Simulation summary

- InAlP₂ (P-4m2, #115), ruthenium substitutional on aluminum: r2SCAN Q_Bader(Ru), q = +1 0.25 e, Q_Bader(Ru), q = 0 0.24 e